DFT results

Compound & Space group & Method & Theoretical bandgap energy [eV] \\
\hline
triclinic Ag7F32GdNbO8V7 & P1 & r2SCANh & 1.2 \\